Calculated properties

Q: What does PBEsol ΔSCF on HSE06 geometries give for a Hf atom (bonded to 6 O at 1.99 to 2.71 Å; 2.2 Å from the defect's centre; 0.7 Å into the amorphous HfO2 from the interface) at an O vacancy (charge +2; 0.3 Å into the amorphous Al2O3 from the interface) in a stack of amorphous HfO2 on an amorphous Al2O3 substrate (remark: atoms' shifts narrowly missed their lab check; one small model of the interface; includes a wider rearrangement of the stack; atoms move off their sites; the defect has rebonded away from its first site; the frozen core made Hf's shifts 21% too large in test molecules)?
A: The final-state contribution to the Hf 4f core-level shift relative to the mean line inside defect-free amorphous HfO2 is 0.14 eV.